Calculated properties

a mean-field microkinetic model on RPBE//rev-vdW-DF2 (worse than guessing on published processes) predicts that thermal ALD of Al3Ti on Al-terminated Al3Ti(110) from Ti(N(CH3)2)2Cl2, then Al(CH3)3 (doses: 10 Pa for 2 s then 100 Pa for 10 s, with 5 s purges) (remark: this model missed its lab check; growth from the precursor alone may be false; the model has no sink for the precursor's carbon, so any that stays limits growth; saturation is unsure, as dense layers rebuild the surface; the cycles deposit an excess of the co-reactant's metal, with solid C favoured; the co-reactant alone keeps depositing its own metal; not yet steady) has a net Al growth per cycle (400 °C) of 3.2 atoms/nm².
a mean-field microkinetic model on optB88-vdW//rev-vdW-DF2 (worse than guessing on published processes) predicts that thermal ALD of Ni2Al3 on Al-terminated Ni2Al3(10-11) from Ni(iPr-amd)2, then AlH3(N(CH3)3) (doses: 10 Pa for 2 s then 100 Pa for 10 s, with 5 s purges, iPr-amd: N,N'-diisopropylacetamidinate) (remark: this model missed its lab check; the precursor already loosens a ligand as it lands; the model has no sink for the precursor's carbon, so any that stays limits growth; saturation is unsure, as dense layers rebuild the surface; the cycles deposit an excess of the co-reactant's metal, with solid AlN favoured; the co-reactant alone keeps depositing its own metal) has a net Al growth per cycle (100 °C) of 1800 atoms/nm² and a net Ni growth per cycle (100 °C) of 0.051 atoms/nm².
a mean-field microkinetic model on rev-vdW-DF2 (worse than guessing on published processes) gives thermal ALD of ZrAl3 on Al-terminated D0₂₃-ZrAl3(110) from ZrBr4, then Al(CH3)3, then H2 (doses: 10 Pa for 2 s then 100 Pa for 10 s then 100 Pa for 10 s, with 5 s purges) (remark: this model missed its lab check; saturation is unsure, as dense layers rebuild the surface; no growth of ZrAl3, with solid ZrC favoured; that may be false, as this functional puts deposition too far uphill) a net Al growth per cycle (200 °C) of 0.00 atoms/nm², a net Zr growth per cycle (200 °C) of 0.00 atoms/nm², a net Al growth per cycle (300 °C) of 0.030 atoms/nm² and a net Zr growth per cycle (300 °C) of 0.015 atoms/nm².
a mean-field microkinetic model on r2SCAN+rVV10//rev-vdW-DF2 (worse than guessing on published processes) predicts that thermal ALD of NiAl on Al/Ni-terminated NiAl(110) from Ni(dmap)2, then Al(CH3)2Cl, then H2 (doses: 10 Pa for 2 s then 100 Pa for 10 s then 100 Pa for 10 s, with 5 s purges, dmap: 1-dimethylamino-2-propoxide) (remark: this model missed its lab check; growth from the precursor alone may be false; the model has no sink for the precursor's carbon, so any that stays limits growth; growth, off the film's composition, with solid Al2O3 favoured; the amount may depend on the film's assumed reach; the co-reactant alone keeps depositing its own metal; not yet steady) has a net Al growth per cycle (400 °C) of 37 atoms/nm² and a net Ni growth per cycle (400 °C) of 15 atoms/nm².
a mean-field microkinetic model on RPBE//rev-vdW-DF2 (worse than guessing on published processes) gives thermal ALD of CuAl on Al/Cu-terminated η2-CuAl(001) (axes b < c < a) from [CuCl]3, then Al(CH3)3, then H2 (doses: 10 Pa for 2 s then 100 Pa for 10 s then 100 Pa for 10 s, with 5 s purges) (remark: this model missed its lab check; growth may be false or begin too cold, as the functionals may put it too far downhill; growth from the precursor alone may be false; saturation is unsure, as dense layers rebuild the surface; unlimited, CVD-like growth from an endless supply of gas, off the film's composition; the amount may depend on the film's assumed reach) a net Al growth per cycle (400 °C) of 58 atoms/nm² and a net Cu growth per cycle (400 °C) of 40 atoms/nm².